## clean W(110), reaction [Cl]* + Hf(NMe2)4 → NMe2* + [Cl]Hf(NMe2)3 (Hf(NMe2)4 = tetrakis(dimethylamido)hafnium) at a full inhibitor layer of dichlorodimethylsilane (bound by SiMe2Cl2 → SiC2H6* + 2 Cl*; 2.0 per nm²), lateral cell area 1.48 nm², under 10 Pa of gas
transition-state theory on optB88-vdW//r2SCAN+rVV10 results
remark: not checked against measurements; from a constrained structure, not a true saddle; with estimated vibrations
common logarithm of the net per-site reaction rate in s⁻¹ at 150 °C, competition from other reactions ignored: -5.8
common logarithm of the net per-site reaction rate in s⁻¹ at 250 °C, competition from other reactions ignored: -6.0
common logarithm of the net per-site reaction rate in s⁻¹ at 350 °C, competition from other reactions ignored: -6.1

## clean Ru(0001), reaction [C8H18O3P]* + Ru(tmm)(CO)3 → [C8H18O3P]Ru(tmm)(CO)2* + CO (Ru(tmm)(CO)3 = tricarbonyl(trimethylenemethane)ruthenium) at a full inhibitor layer of octylphosphonic acid (bound by OctPO3H2 → PC8H18O3* + ½ H2; 5.7 per nm²), less one molecule per cell,, lateral cell area 1.57 nm², under 10 Pa of gas
transition-state theory on rev-vdW-DF2//r2SCAN+rVV10 results
remark: not checked against measurements; from a constrained structure, not a true saddle; the final products' energy is unknown; the reference layer relaxed to a lower form; with estimated vibrations
common logarithm of the net per-site reaction rate in s⁻¹ at 150 °C, competition from other reactions ignored: -53.3
common logarithm of the net per-site reaction rate in s⁻¹ at 250 °C, competition from other reactions ignored: -43.4
common logarithm of the net per-site reaction rate in s⁻¹ at 350 °C, competition from other reactions ignored: -36.6

## (0001) surface of wurtzite CoO bearing 5.7 bridging OH groups per square nanometre, representing cobalt native oxide, reaction Mo(cht)(CO)3 → Mo(cht)(CO)2* + CO (Mo(cht)(CO)3 = tricarbonyl(cycloheptatriene)molybdenum), lateral cell area 1.40 nm², under 10 Pa of gas
transition-state theory on HSE06-D3(BJ)//r2SCAN+rVV10 results
remark: r2SCAN+rVV10 missed its lab check on sticking probabilities; an approximate top, which may be no true saddle; includes a rearrangement of the surface; the adsorbed molecule has a nearly broken bond; the saddle may be that of another motion
common logarithm of the net per-site reaction rate in s⁻¹ at 150 °C, competition from other reactions ignored: -13.4
common logarithm of the net per-site reaction rate in s⁻¹ at 250 °C, competition from other reactions ignored: -10.2
common logarithm of the net per-site reaction rate in s⁻¹ at 350 °C, competition from other reactions ignored: -8.5
common logarithm of the net per-site reaction rate in s⁻¹ at 450 °C, competition from other reactions ignored: -7.2

## (0001)-oriented wurtzite ZnO with a hydroxyl-terminated surface carrying 5.6 bridged OH groups/nm², reaction [C4H9S]* + Hf(NMe2)4 → NMe2* + [C4H9S]Hf(NMe2)3 (Hf(NMe2)4 = tetrakis(dimethylamido)hafnium) at a full inhibitor layer of butanethiol (bound by BuSH + OH* → C4H9S* + H2O; 5.5 per nm²), lateral cell area 1.44 nm², under 10 Pa of gas
transition-state theory on rev-vdW-DF2//r2SCAN+rVV10 results
remark: not checked against measurements; from a constrained structure, not a true saddle; the final products' energy is unknown; the polar slab has an unscreened field; with estimated vibrations
common logarithm of the net per-site reaction rate in s⁻¹ at 150 °C, competition from other reactions ignored: -89.9
common logarithm of the net per-site reaction rate in s⁻¹ at 250 °C, competition from other reactions ignored: -74.1
common logarithm of the net per-site reaction rate in s⁻¹ at 350 °C, competition from other reactions ignored: -63.5

## methylated amorphous SiO2 (a model of SiOCH), with 2.8 Si-CH3 and 1.4 OH per nm², carrying the product of O-H* + MoCp2H2 → O-MoH2(C5H5)* + CpH, reaction MoH2(C5H5)* + H2 → MoH3(C5H5)* + H* (with that H on an atom that held the fragment), lateral cell area 1.45 nm², under 10 Pa of gas
transition-state theory on ωB97M-V//r2SCAN+rVV10 results
remark: not checked against measurements; one patch of a glass that a learned potential made; the product can fall back, so it assumes a further step that takes 1 s; the slab may have a lower form; with estimated vibrations
common logarithm of the net per-site reaction rate in s⁻¹ at 150 °C, competition from other reactions ignored: -23.4
common logarithm of the net per-site reaction rate in s⁻¹ at 250 °C, competition from other reactions ignored: -21.1
common logarithm of the net per-site reaction rate in s⁻¹ at 350 °C, competition from other reactions ignored: -19.6
common logarithm of the net per-site reaction rate in s⁻¹ at 450 °C, competition from other reactions ignored: -18.5

## Cl-capped silicon (100)-(2×1) surface, one Cl on each atom of the dimers, reaction Cl* + Si3H8 → H* + SiH(SiH3)2Cl, lateral cell area 1.18 nm², under 10 Pa of gas
transition-state theory on rev-vdW-DF2//r2SCAN+rVV10 results
remark: this method missed its lab check on sticking probabilities; with estimated vibrations
common logarithm of the net per-site reaction rate in s⁻¹ at 150 °C, competition from other reactions ignored: -15.8
common logarithm of the net per-site reaction rate in s⁻¹ at 250 °C, competition from other reactions ignored: -12.9
common logarithm of the net per-site reaction rate in s⁻¹ at 350 °C, competition from other reactions ignored: -10.9
common logarithm of the net per-site reaction rate in s⁻¹ at 450 °C, competition from other reactions ignored: -9.5

## TiN(111) with θ(O) = 1 at the next N sites and θ(H) = 1/3 on top of the O, reaction Ru(C6H6)(chd) → C12H13Ru* + H* (by C-H scission; Ru(C6H6)(chd) = (benzene)(1,3-cyclohexadiene)ruthenium), lateral cell area 0.93 nm², under 10 Pa of gas
transition-state theory on r2SCAN+rVV10 results
remark: this method missed its lab check on sticking probabilities; a higher saddle may lie on the way; a structure isn't fully relaxed; other bonds change too; the product can fall back, so it assumes a further step that takes 1 s; with estimated vibrations
common logarithm of the net per-site reaction rate in s⁻¹ at 150 °C, competition from other reactions ignored: -29.1
common logarithm of the net per-site reaction rate in s⁻¹ at 250 °C, competition from other reactions ignored: -26.3
common logarithm of the net per-site reaction rate in s⁻¹ at 350 °C, competition from other reactions ignored: -24.4
common logarithm of the net per-site reaction rate in s⁻¹ at 450 °C, competition from other reactions ignored: -23.0

## clean Cu(111), reaction RuO4 → RuO3* + O* at a full inhibitor layer of butyltrihydroxysilane (bound by Si(nBu)(OH)3 → SiC4H11O3* + ½ H2; 5.4 per nm²), lateral cell area 1.48 nm², under 10 Pa of gas
transition-state theory on r2SCAN+rVV10 results
remark: not checked against measurements; a higher saddle may lie on the way; from a constrained structure, not a true saddle; the inhibitors move aside, over an unknown barrier; the product can fall back, so it assumes a further step that takes 1 s; the reference layer relaxed to a lower form; with estimated vibrations
common logarithm of the net per-site reaction rate in s⁻¹ at 150 °C, competition from other reactions ignored: -28.3
common logarithm of the net per-site reaction rate in s⁻¹ at 250 °C, competition from other reactions ignored: -25.2
common logarithm of the net per-site reaction rate in s⁻¹ at 350 °C, competition from other reactions ignored: -23.1

## model ruthenium native oxide, disordered RuO$_2$ on Ru(0001), OH density 3.8 per nm², reaction HfCp2Cl2 → Hf(C5H5)Cl2* + C5H5* (with further changes of bonds; HfCp2Cl2 = dichlorobis(cyclopentadienyl)hafnium), lateral cell area 1.57 nm², under 10 Pa of gas
transition-state theory on rev-vdW-DF2//r2SCAN+rVV10 results
remark: this method missed its lab check on sticking probabilities; a lower path may exist; includes a rearrangement of the surface; its electronic state is in doubt; one patch of a glass that a learned potential made; other bonds change too; the product can fall back, so it assumes a further step that takes 1 s; with estimated vibrations
common logarithm of the net per-site reaction rate in s⁻¹ at 150 °C, competition from other reactions ignored: 1.0
common logarithm of the net per-site reaction rate in s⁻¹ at 250 °C, competition from other reactions ignored: -1.9
common logarithm of the net per-site reaction rate in s⁻¹ at 350 °C, competition from other reactions ignored: -3.9
common logarithm of the net per-site reaction rate in s⁻¹ at 450 °C, competition from other reactions ignored: -5.4

## molybdenum (110) surface with an ordered (2×1) oxygen adlayer in three-fold hollows at half-monolayer coverage, reaction MoO2Cl2 → MoO2Cl* + Cl* at a full inhibitor layer of aniline (bound by aniline → C6H6N* + ½ H2; 3.9 per nm²), less one molecule per cell,, lateral cell area 1.82 nm², under 10 Pa of gas
transition-state theory on r2SCAN+rVV10 results
remark: not checked against measurements; a higher saddle may lie on the way; the inhibitors move aside, over an unknown barrier; the product can fall back, so it assumes a further step that takes 1 s; with estimated vibrations
common logarithm of the net per-site reaction rate in s⁻¹ at 250 °C, competition from other reactions ignored: -6.1
common logarithm of the net per-site reaction rate in s⁻¹ at 400 °C, competition from other reactions ignored: -4.9
common logarithm of the net per-site reaction rate in s⁻¹ at 550 °C, competition from other reactions ignored: -5.3

## F-terminated amorphous HfO$_2$ (6.7 F nm⁻²), reaction MoO2Cl2 → MoO2Cl* + Cl*, lateral cell area 1.19 nm², under 10 Pa of gas
transition-state theory on r2SCAN+rVV10 results
remark: this method missed its lab check on sticking probabilities; includes a rearrangement of the surface; one patch of a glass that a learned potential made; the product can fall back, so it assumes a further step that takes 1 s; the slab has a lower form; with estimated vibrations
common logarithm of the net per-site reaction rate in s⁻¹ at 150 °C, competition from other reactions ignored: -2.7
common logarithm of the net per-site reaction rate in s⁻¹ at 250 °C, competition from other reactions ignored: -0.2
common logarithm of the net per-site reaction rate in s⁻¹ at 350 °C, competition from other reactions ignored: -0.7
common logarithm of the net per-site reaction rate in s⁻¹ at 450 °C, competition from other reactions ignored: -2.3

## β-Si3N4(0001) with 6.0 OH and 6.0 NH per nm², carrying the product of Mo(cht)(CO)3 → Mo(cht)(CO)2* + CO, reaction Mo(cht)(CO)2* + H2 → MoH(CO)2(cht·H)*, lateral cell area 1.50 nm², under 10 Pa of gas
transition-state theory on rev-vdW-DF2//r2SCAN+rVV10 results
remark: not checked against measurements; an approximate top, which may be no true saddle; the precursor's own reaction is doubtful; the product can fall back, so it assumes a further step that takes 1 s; the slab has a lower form; with estimated vibrations
common logarithm of the net per-site reaction rate in s⁻¹ at 150 °C, competition from other reactions ignored: -23.4
common logarithm of the net per-site reaction rate in s⁻¹ at 250 °C, competition from other reactions ignored: -21.1
common logarithm of the net per-site reaction rate in s⁻¹ at 350 °C, competition from other reactions ignored: -19.5
common logarithm of the net per-site reaction rate in s⁻¹ at 450 °C, competition from other reactions ignored: -18.4

## bare C54-TiSi2(001), reaction MoCl5 → MoCl4* + Cl* at a full inhibitor layer of bis(dimethylamino)dimethylsilane (bound by SiMe2(NMe2)2 → SiC4H12N* + C2H6N*; 1.3 per nm²), 1.57 nm² cell, gas at 10 Pa
transition-state theory on optB88-vdW//r2SCAN+rVV10 results
remark: not checked against measurements; from a constrained structure, not a true saddle; other bonds change too; the inhibitors move aside, over an unknown barrier; the product can fall back, so it assumes a further step that takes 1 s; the slab has a lower form; with estimated vibrations
common logarithm of the net per-site reaction rate in s⁻¹ at 250 °C, competition from other reactions ignored: -1.0
common logarithm of the net per-site reaction rate in s⁻¹ at 400 °C, competition from other reactions ignored: -0.4
common logarithm of the net per-site reaction rate in s⁻¹ at 550 °C, competition from other reactions ignored: 0.1

## amorphous WO$_3$ with an OH density of 4.1 nm⁻², as a model of native W oxide, reaction O-H* + Si(nPr)(OMe)3 → O-Si(nPr)(OMe)2* + MeOH (Si(nPr)(OMe)3 = trimethoxy(propyl)silane), lateral cell area 1.46 nm², under 10 Pa of gas
transition-state theory on optB88-vdW//r2SCAN+rVV10 results
remark: r2SCAN+rVV10 missed its lab check on sticking probabilities; a higher saddle may lie on the way; an approximate top, which may be no true saddle; one patch of a glass that a learned potential made; with estimated vibrations
common logarithm of the net per-site reaction rate in s⁻¹ at 150 °C, competition from other reactions ignored: 1.6
common logarithm of the net per-site reaction rate in s⁻¹ at 250 °C, competition from other reactions ignored: 0.6
common logarithm of the net per-site reaction rate in s⁻¹ at 350 °C, competition from other reactions ignored: -0.2
common logarithm of the net per-site reaction rate in s⁻¹ at 450 °C, competition from other reactions ignored: -0.8

## a-TiO$_2$:OH (4.1 per nm²) with O-Ru(cymene)(chd·H)* from the O-H* + Ru(cymene)(chd) step, reaction Ru(cymene)(chd·H)* + H2 → Ru(chd·H)(H2)* + cymene (with the co-reactant's H-H bond parted), lateral cell area 1.46 nm², under 10 Pa of gas
transition-state theory on HSE06-D3(BJ)//r2SCAN+rVV10 results
remark: not checked against measurements; a lower path may exist; an approximate top, which may be no true saddle; one patch of a glass that a learned potential made; with estimated vibrations
common logarithm of the net per-site reaction rate in s⁻¹ at 150 °C, competition from other reactions ignored: -16.5
common logarithm of the net per-site reaction rate in s⁻¹ at 250 °C, competition from other reactions ignored: -12.7
common logarithm of the net per-site reaction rate in s⁻¹ at 350 °C, competition from other reactions ignored: -10.1
common logarithm of the net per-site reaction rate in s⁻¹ at 450 °C, competition from other reactions ignored: -8.2

## clean NiAl(110), reaction Hf(NEtMe)4 → C12H31HfN4* + H* (by C-H scission; Hf(NEtMe)4 = tetrakis(ethylmethylamido)hafnium), lateral cell area 0.92 nm², under 10 Pa of gas
transition-state theory on rev-vdW-DF2//r2SCAN+rVV10 results
remark: this method missed its lab check on sticking probabilities; assumes that the H is carried off; crowded by its periodic images; with estimated vibrations
common logarithm of the net per-site reaction rate in s⁻¹ at 150 °C, competition from other reactions ignored: 4.1
common logarithm of the net per-site reaction rate in s⁻¹ at 250 °C, competition from other reactions ignored: 4.0
common logarithm of the net per-site reaction rate in s⁻¹ at 350 °C, competition from other reactions ignored: 3.3
common logarithm of the net per-site reaction rate in s⁻¹ at 450 °C, competition from other reactions ignored: 2.2

## hydroxylated (0001) surface of hexagonal La$_2$O$_3$ with 10.0 OH groups per nm², reaction Ru(tmm)(CO)3 → Ru(tmm)(CO)2* + CO (Ru(tmm)(CO)3 = tricarbonyl(trimethylenemethane)ruthenium) at a full inhibitor layer of aniline (bound by aniline + OH* → C6H6N* + H2O; 3.3 per nm²), lateral cell area 1.20 nm², under 10 Pa of gas
transition-state theory on rev-vdW-DF2//r2SCAN+rVV10 results
remark: not checked against measurements; from a constrained structure, not a true saddle; the final products' energy is unknown; the slab has a lower form; the surface has many forms, and lower ones may exist; with estimated vibrations
common logarithm of the net per-site reaction rate in s⁻¹ at 150 °C, competition from other reactions ignored: -41.1
common logarithm of the net per-site reaction rate in s⁻¹ at 250 °C, competition from other reactions ignored: -33.5
common logarithm of the net per-site reaction rate in s⁻¹ at 350 °C, competition from other reactions ignored: -28.3